Calculated properties

Calculations on the gas-phase silylation reaction Ti(N(CH3)2)4 + SiH2Cl2 → Ti(N(CH3)2)3(SiHCl2) + HN(CH3)2 with ωB97X-D3(BJ) yield a Ti-Si bond length in the first product (bond formed by the reaction) of 2.56 Å, a first-product Mayer bond order for the newly created Ti–Si bond of 0.83, a partial atomic charge (Hirshfeld) on Ti in product 1 of 0.40 e, a length of the newly formed H–N bond in the second product of 1.01 Å and a MBO of the newly formed H–N bond in product 2 of 0.98.